First-principles data

SnRhLa (P6̄2m, No. 189) by r²SCAN+rVV10 → energy of formation -1.0 eV/atom